First-principles data

Within DFT-HSE06, cubic InFe₇N₂ (space group Fm3̄m, #225) is found to have a DOS within ~0.4 eV of E_F of 0.255 states/eV per atom, a spin polarization near the Fermi level of -40.04 % and a largest single-site spin moment (m_max) of 3.140 μB.
A substitutional cadmium impurity at the magnesium site (Cd_{Mg}) in tetragonal Y₃Mg₄Sr (space group P4/mmm, #123) (substitution level 1/16) was studied in DFT-HSE06, where its DOS within ~0.4 eV of E_F equals 0.770 states/eV per atom.
Within OFR2, a substitutional arsenic impurity at the sulfur site (As_{S}) (site 1 of 4) in monoclinic SnW₃S₄Se₄ (space group Pm, #6) (substitution level 1/8) is found to have a DOS within ~0.4 eV of E_F of 0.358 states/eV per atom.
Within DFT-r2SCAN, a neutral La vacancy in La2Ni4GeSi3 (space group P-4m2) (30-atom cell) is found to have a DOS within ~0.4 eV of E_F of 0.586 states/eV per atom.
orthorhombic Lu₄CS₃ (space group Cmmm, #65) was studied in DFT-PBEsol, where its DOS within ~0.4 eV of E_F equals 0.252 states/eV per atom.
Within DFT-HSE06, a substitutional tantalum impurity at the titanium site (Ta_{Ti}) (next to 6 Ga, 2 Ti and 4 Zn) in monoclinic Ga₅Zn₂Ti₅ (space group C2/m, #12) (6.67% Ta substitution) is found to have a DOS within ~0.4 eV of E_F of 0.390 states/eV per atom.
Within HSEsol, a substitutional tin impurity at the gallium site (Sn_{Ga}) in cubic GaCuPdIr (space group F4̄3m, #216) (substitution level 1/8) is found to have a DOS within ~0.4 eV of E_F of 0.214 states/eV per atom.
Within DFT-r2SCAN, tetragonal Ga₅Zn₃Sr₂ (space group P4̄m2, #115) (remark: doubtful) is found to have a DOS within ~0.4 eV of E_F of 0.301 states/eV per atom.
Within rVV10, a substitutional nitrogen impurity at the oxygen site (N_{O}) (site 1 of 3) in monoclinic Mn₃TeO₈ (space group C2/m, #12) (6.25% N substitution) (remark: not the ground state; doubtful: this method may have relaxed the cell to another structure than the given one) is found to have a DOS within ~0.4 eV of E_F of 0.402 states/eV per atom, a spin polarization near the Fermi level of -14.95 %, a M_tot per cell of 16.87 μB and a largest single-site spin moment (m_max) of 2.680 μB.
L12 FeNi₃ (space group Pm3̄m, #221) was studied in TM, where its DOS within ~0.4 eV of E_F equals 0.772 states/eV per atom, its spin polarization near the Fermi level equals -62.47 % and its largest single-site spin moment (m_max) equals 2.921 μB. In experiments on FeNi3 (Pm-3m), the ordered moment is 2.97 μB (Cu3Au type (L1_2), for Fe, 298 K, neutron diffraction and magnetization).
Within vdW-DF3-opt2, rhombohedral AlPtLa₂ (space group R3m, #160) is found to have a DOS within ~0.4 eV of E_F of 0.787 states/eV per atom.
Within DFT-r2SCAN, a neutral vacancy on the aluminum sublattice (V_{Al}) (13-fold site) in tetragonal Al₅Mn₂Y (space group I4/mmm, #139) (32-site supercell) is found to have a DOS within ~0.4 eV of E_F of 0.458 states/eV per atom, a spin polarization near the Fermi level of -25.16 %, a M_tot per cell of 26.1 μB and a largest single-site spin moment (m_max) of 3.566 μB.
Within DFT-r2SCAN, a neutral Sc-on-Ge antisite in ScFeGe (space group P4/nmm) (24-atom cell) is found to have a DOS within ~0.4 eV of E_F of 0.604 states/eV per atom, a spin polarization near the Fermi level of -28.61 %, a M_tot per cell of 17.56 μB and a largest single-site spin moment (m_max) of 2.813 μB.
Neutral aluminum on the iridium site (Al_{Ir}) in orthorhombic Al₂CuIr (space group Cmme, #67) (32-site supercell) was studied in DFT-HSE06, where its DOS within ~0.4 eV of E_F equals 0.176 states/eV per atom.
A substitutional lutetium impurity at the titanium site (Lu_{Ti}) (11-fold site) in hexagonal SnTi₂ (space group P6₃/mmc, #194) (substitution level 1/24) was studied in DFT-r2SCAN, where its DOS within ~0.4 eV of E_F equals 0.815 states/eV per atom.
B5N4As (space group Imm2) was studied in GFN1-xTB (tight binding), where its DOS within ~0.4 eV of E_F equals 0.000 states/eV per atom.
Within DFT-HSE06, an isolated sheet of GeTiTe₃ (remark: doubtful: a missing or small moment may come from starting with too little spin, or none) is found to have a DOS within ~0.4 eV of E_F of 0.536 states/eV per atom.
A substitutional iron impurity at the molybdenum site (Fe_{Mo}) in tetragonal MoTaN (space group P4/nmm, #129) (substitution level 1/8) was studied in HLE17, where its DOS within ~0.4 eV of E_F equals 0.386 states/eV per atom, its spin polarization near the Fermi level equals 9.59 %, its M_tot per cell equals 2.217 μB and its largest single-site spin moment (m_max) equals 2.512 μB.
A neutral vacancy on the tellurium sublattice (V_{Te}) (next to 3 In and 3 Y) in rhombohedral In₃YTe₄ (space group R3̄m, #166) (32-site supercell) was studied in TM, where its DOS within ~0.4 eV of E_F equals 0.324 states/eV per atom.
Within DFT-r2SCAN, Cu substituting for Ni (next to 9 Ni and 3 Pd) in Co4Pd3Ni3 (space group P3m1) (16.7% Cu) is found to have a DOS within ~0.4 eV of E_F of 0.943 states/eV per atom, a spin polarization near the Fermi level of -68.09 %, a M_tot per cell of 21.38 μB and a largest single-site spin moment (m_max) of 2.145 μB.
A neutral H interstitial in NiCu15 (space group P-6m2) (48-atom cell) was studied in DFT-PBEsol, where its DOS within ~0.4 eV of E_F equals 0.350 states/eV per atom.
Within WC, hexagonal Al₃Mg₂B₁₀ (space group P6/mmm, #191) is found to have a DOS within ~0.4 eV of E_F of 0.101 states/eV per atom.
Within MVS, rhombohedral Zr₂Al₄C₅ (space group R3̄m, #166) is found to have a DOS within ~0.4 eV of E_F of 0.146 states/eV per atom.
Within DFT-r2SCAN, TaRu6Ga5 (space group Cmmm) is found to have a DOS within ~0.4 eV of E_F of 0.617 states/eV per atom.